First-principles data

Cu3Sr5 (I4/mcm) by r2SCAN => nearest neighbours (Cu–Cu) 2.42 Å, nearest neighbours (Sr–Cu) 3.26 Å
Br6CsPbY (P312) by r²SCAN shifted to the HSE06 gap + SOC => refractive index at 589 nm (across c) 1.92, refractive index at 589 nm (along c) 1.87
AlLa4Pd3 (Pmm2) by r2SCAN => interband ε2 (0.5 eV) 76, interband ε2 (0.75 eV) 55, interband ε2 (1 eV) 38, interband ε2 (1.25 eV) 26, interband ε2 (1.5 eV) 20, interband ε2 (2 eV) 14
CaMg2Ag (P4/nmm) by r2SCAN => theoretical band gap 0.00 eV